Calculated properties

CdHgC2N4 [R-3m], (1,1) superlattice | PET-MAD-S 1.6 (machine-learned potential) | elastic stiffness c11: 101.7 GPa | elastic stiffness c12: 68.07 GPa | elastic stiffness c13: 76.94 GPa | elastic stiffness c33: 220.3 GPa | elastic stiffness c44: -11.38 GPa
LaPd2SbP [P4/nmm] | HSE06 | cell volume per atom: 20.3 Å^3/atom
Sc2TaNbN4 [P3m1], (3,3) superlattice | r2SCAN (remark: doubtful: the gap is so narrow that the bands may be crossed or inverted) | calculated band gap Eg: 0.07 eV
chalcopyrite MgSiSb2 | PET-OMat-S (machine-learned potential) | formation enthalpy: -0.02 eV per atom
Ti3GeN [Cmcm] | r2SCAN | calculated band gap Eg: 0.00 eV
Fe2CoNi4W [P4/mmm], 1 + 1 superlattice | HSE12s | mean density of states in a window of roughly ±0.4 eV centred on EF: 0.481 states/eV per atom | spin polarisation in the vicinity of the Fermi level: 3.00 % | highest spin magnetic moment among all atomic sites: 3.593 μ_B
TaNiP [Pnma] | PBEsol | calculated band gap Eg: 0.00 eV
gadolinium indate [P3m1], (1,1) superlattice | r2SCAN | electron effective mass: 0.29 m_e
Sr4Pt2AuZn [P-6m2] | PBEsol | cell volume per atom: 33.1 Å^3/atom
PdB [Pnma] | PBEsol | cell volume per atom: 10.2 Å^3/atom
rocksalt lead selenide | PBEsol | polycrystalline longitudinal elastic wave velocity vl: 3.355 km s⁻¹ | polycrystalline shear wave velocity: 1.903 km s⁻¹ | ΘD (elastic): 206.5 K; vs measured: longitudinal speed of sound = 3220 m/s (NaCl type), transverse speed of sound = 1750 m/s (300 K, ultrasonic pulse-echo), Debye temperature = 138 K (200 K, calorimetric)
Fe2MnPt [P-6m2] | optB88-vdW | magnetic moment: 2.26 μB/atom